Simulation summary

WC gives NbO8SnTi2 [Imm2] a formation enthalpy of -2.68 eV atom⁻¹.
DFT (PBEsol) predicts that ZrGeO4 (zirconium orthogermanate) [P-421m] has a formation enthalpy of -2.55 eV atom⁻¹.
DFT (r2SCAN) predicts that O4TiW [I-4m2] has a formation enthalpy of -2.57 eV atom⁻¹.
AM05 predicts that C2Hf2NNb [I4mm] (remark: doubtful: it includes the strain energy of another functional's geometry) has a formation enthalpy of -1.17 eV atom⁻¹.
PET-MAD-S 1.6 (machine-learned potential) predicts that BaBF4I [F-43m] has a formation enthalpy of -3.15 eV atom⁻¹.
r2SCAN+rVV10 gives LaO6Sb2Sc [R3m] (remark: doubtful: it includes the strain energy of another functional's geometry) a formation enthalpy of -2.58 eV atom⁻¹.
PW91 gives CdPb4Se5 [I-4m2] (remark: doubtful: it includes the strain energy of another functional's geometry) a formation enthalpy of -0.42 eV atom⁻¹.
SCAN gives AlInN3Sc [P3m1] (remark: doubtful: it includes the strain energy of another functional's geometry) a formation enthalpy of -1.06 eV atom⁻¹.